DFT results

According to r2SCAN meta-GGA, a tin dopant on a nickel site in nickel diselenide (NiSe2) (#141) (1 in 8) has an electronic DOS in a window of about ±0.4 eV centered on the Fermi energy of 0.378 states/eV per atom. According to DFT (PBEsol), the (001) surface of CeO (Fm-3m) (14.8 Å film) has an E_vac − EF of 2.3 eV. At the r²SCAN+D3(BJ) level, BaTiS4 (C2/c) shows a volume per atom of 27 Å³/atom. According to r2SCAN meta-GGA, ZrNiSi (#44) has an electronic DOS in a window of about ±0.4 eV centered on the Fermi energy of 0.544 states/eV per atom. At the PET-OMat-S (machine-learned potential) level, Sc3NiZn2 (#65) shows an enthalpy of formation of -0.4 eV/atom. According to DFT (PBEsol), Co3Si3Ge (Cm) has a calculated VBM–CBM gap of 0.0 eV. According to DFT (PBEsol), Ir4Rh4Zn4AlIn3 (#215) has a mixing energy relative to IrRhZnAl and IrRhZnIn in the P-43m structure of 30.86 meV/atom, a Hill-averaged Poisson ratio of 0.319, an aggregate compressional wave velocity VP of 4.974 km/s, a polycrystalline transverse sound velocity of 2.567 km/s and a θD from the mean sound velocity of 351.2 K. According to DFT (PBEsol), a (110) slab of SrLa5In4 (#123) (11.0 Å film) has a surface energy per unit area of 0.8 J/m². According to r2SCAN meta-GGA, a (100) slab of LaRuGe3 (#107) (4.4 Å film) has an E_vac − EF of 4.2 eV. At the DFT-LDA level, AgCdHgAlTe4 (I-4) shows a volume per atom of 31 Å³/atom. At the rev-vdW-DF2 level, Rh5Ge2Si (#55) shows an electronic DOS in a window of about ±0.4 eV centered on the Fermi energy of 0.515 states/eV per atom. According to DFT (PBEsol), a (11-20) slab of cadmium(II) sulfide (CdS) (#160) (10.3 Å film) has an electron affinity (EA) of 4.4 eV. Experimentally, CdS (P63mc) has an electron affinity of 4.5 eV.